A sheet of CdBr2 [R-3m] (2 layers) was studied in rVV10, where its cleavage energy equals 0.3 J/m².